Computed values

When Sn_Ga+F near the a-SiO2/a-InGaZnO4 interface (model 2) (6.3 Å from interface 1 on the amorphous InGaZnO4 side) is calculated with HISS (remark: one site in one model; shallow levels aren't counted; includes a wider rearrangement of the stack), the charge state stable throughout the band gap of amorphous InGaZnO4 is 0.00 e.
When Ti_Ga defect near the interface between amorphous Al2O3 and the amorphous InGaZnO4 beneath it (2.2 Å from interface 1 on the amorphous InGaZnO4 side) is calculated with HISS (remark: one site in one model; shallow levels aren't counted), the charge state stable throughout the band gap of amorphous InGaZnO4 is 1 e.
When an O vacancy near the interface of amorphous HfO2 on amorphous InGaZnO4 (1.8 Å into the amorphous HfO2 from interface 1, at a site bonded to 3 Hf) is calculated with r²SCAN (remark: one site in one model; shallow levels aren't counted; a lower structure may be missing), the charge state stable throughout the band gap of amorphous InGaZnO4 is 2 e.